We ran PET-OMAD-S (machine-learned potential) on InGa4PAs4 (R3m) and found that its average volume per atom is 23.2 Å³ per atom.

We ran DFT-PBEsol on trigonal BSnTaZr (P3m1, No. 156) and found that its theoretical energy band gap is 0.00 eV.